Calculated properties

| formula | system | theory | remark | Ga 2p3/2 core ionization energy (relative to the vacuum level of the surface with no adsorbate, calibrated using one experimental peak) [eV] |
|---|---|---|---|---|
| bare (010)-oriented β-Ga2O3 surface | surface Ga atom (bonded to 3 O, and to Cl of the adsorbate; level with the adsorbate-free surface's top heavy atom) beside intact adsorbed MoO2Cl2, adsorbed at an areal density of 0.73/nm² | PBEsol ΔSCF on r2SCAN+rVV10 geometries | its lab check passed, but had no case like this; the surface is metastable, as it has a lower form; its calibration, in a metal, may not carry over; at best metastable, as a reacted form is lower | 1122.97 |